[LAK on r²SCAN geometries] amorphous InGaZnO4 of low density (5.53 g/cm³), O atom (neighbours Ga at 1.83 Å (which has 4 O), Zn at 2.00 Å (5 O), In at 2.12 Å (4 O); 2.41 Å from the defect) at an O vacancy holding one H (charge 0; as H on metal; the missing O was bonded to 1 In and 2 Ga; nearest metals Ga at 1.7 Å, In at 2.3 Å, Ga at 2.5 Å, Ga at 3.5 Å and Zn at 3.6 Å) (remark: a learned potential made the glass; it may ionize in a larger cell; this form is never the stable one in HSE06): local s spin magnetization inside the PAW sphere = 0.006 electrons, n_p↑ − n_p↓ within the atomic PAW sphere = 0.055 electrons
[LAK on r²SCAN geometries] amorphous ternary oxide containing gallium and zinc in a mole ratio of 5 to 1, Ga atom (neighbours O at 1.85, 1.88 and 1.89 Å; nearest metal Zn at 2.91 Å; 1.8 Å from the defect) with the most spin in its sphere at an O vacancy (charge +1; the missing O was bonded to 2 Ga and 2 Zn; nearest metals Ga at 1.8 Å, Zn at 2.0 Å, Zn at 2.2 Å, Ga at 2.3 Å and Ga at 3.2 Å) (remark: a learned potential made the glass; this form is never the stable one in HSE06): local s spin magnetization inside the PAW sphere = 0.133 electrons, n_p↑ − n_p↓ within the atomic PAW sphere = 0.100 electrons, d spin density integrated over the atom's PAW sphere = 0.004 electrons
[LAK on r²SCAN geometries] amorphous ternary oxide containing gallium and zinc in a mole ratio of 1 to 1, Zn atom (neighbours O at 1.92, 1.98, 2.05 and 2.17 Å; nearest metal Ga at 2.82 Å; 2.34 Å from the defect) at an O vacancy holding one H (charge 0; as H on metal; the missing O was bonded to 1 Ga and 2 Zn; nearest metals Ga at 1.6 Å, Zn at 1.7 Å, Zn at 2.3 Å, Ga at 3.2 Å and Ga at 3.4 Å) (remark: a learned potential made the glass; this form is never the stable one in HSE06): local s spin magnetization inside the PAW sphere = -0.001 electrons, n_p↑ − n_p↓ within the atomic PAW sphere = 0.000 electrons, d spin density integrated over the atom's PAW sphere = 0.004 electrons